DFT results

Crystal  Space group  System  Functional  Ionization potential (IP) [eV]
Ba3V2O8  R-3m  (0001) surface, ending in Ba over 3 O, from the bulk band edges  r2SCAN meta-GGA  4.74
BaCaZnP2  Cmc21  (100) surface, ending in BaCaZnP2 over BaCaZnP2, from the bulk band edges  r2SCAN+rVV10  3.67
alpha-iron tetraphosphide  -  (001) facet, outermost layer 2 P, subsurface Fe, from the bulk band edges  r2SCAN meta-GGA  5.31
monoclinic ordered Ba0.25Sr0.25Ca0.5Te  P2/m  (31-1) facet, outermost layer SrCaTe2 (out of BaSrCa2Te4), subsurface BaSrCa2Te4, from the bulk band edges  r2SCAN+rVV10  4.72
triclinic C4H8Li2O8  P-1  (012) facet, outermost layer CHO2, subsurface LiC2H3O, from the bulk band edges  HSE06 hybrid DFT  8.10
tetragonal Cu2BeSiSe4  I-42m  (101) facet, outermost layer a half layer of Be, subsurface Se, from the bulk band edges  r2SCAN meta-GGA  5.28
monoclinic Ba5CrN5  C2/m  (11-1) facet, outermost layer N, subsurface 2 Ba, from the bulk band edges  HSE06 hybrid DFT  2.63
orthorhombic LaAsS3  Pna21  (100) facet, outermost layer S, subsurface S, from the bulk band edges  r2SCAN meta-GGA  5.60